Calculated properties

| crystal | symmetry | case | functional | remark | result |
|---|---|---|---|---|---|
| gallium zinc oxide (amorphous, 1 Ga per 1 Zn) | - | O atom (bonded to 1 Ga and 2 Zn; 1.57 Å from the defect) at interstitial H (charge +1; as a hydroxyl; nearest metals Zn at 2.5 Å, Ga at 2.5 Å, Ga at 2.5 Å, Ga at 2.6 Å and Zn at 2.8 Å) | LAK on r2SCAN geometries | such values missed their lab check; a learned potential made the glass; includes a lasting rearrangement of the glass | electric quadrupole coupling constant C_Q of the O-17 nucleus -3.79 MHz |
| HfZrO4 (hafnium zirconate) | Pc | N–Ta defect pair (N_{O}–Ta_{Hf}), polar orthorhombic phase, Hf and Zr in alternate (001) planes, charge +1, spin 1/2, on the O site with 2 Hf and 1 Zr at a mean 2.11 Å, about C1 symmetry, nucleus: Ta with 1 N at 2.00 Å and 6 O at 2.01 to 2.17 Å, part of the defect, 2.0 Å from the atom with the most spin | DD-PBE0 on HSE06 geometries | transition-metal guests' couplings missed their lab check; this charge is never the stable one; the PAW potential made test molecules' isotropic parts too large; the isotropic part lacks core polarization | Fermi contact term of the ¹⁸¹Ta hyperfine coupling -80.2 MHz |
| HfSiO4 | I41/amd | vanadium (V, which isn't a vacancy) on Hf's site, charge -1, spin 1, about Cs symmetry, nucleus: V with 7 O at 2.01 to 2.28 Å, part of the defect and with the most spin | r2SCAN on HSE06 geometries | not checked against measurements | ⁵¹V quadrupolar coupling constant 8.22 MHz |
| surface reaction RuCl4* → RuCl3* + Cl* on CsCl-type RuSi (110), Ru/Si-terminated, carrying 4.1 I per nm² beforehand | - | surface cell area 0.97 nm² | r2SCAN+rVV10//rev-vdW-DF2 | the same calculation in rev-vdW-DF2 missed its lab check on clean surfaces' barriers; the layer rearranges into a higher form than its reference, and a lower one may exist; an adsorbed state may be short-lived; the saddle has no imaginary mode on a rigid slab; may be bound too weakly, as this method favours another spin | E_a from the adsorbed reactant 0.60 eV |